LAK gives monoclinic Al6Hf2Ti3Zr (#12) (remark: doubtful: it includes the strain energy of another functional's geometry) a ΔE_mix vs. P4/mmm HfTiAl2 and P4/mmm ZrTiAl2 of 0.331 meV per atom.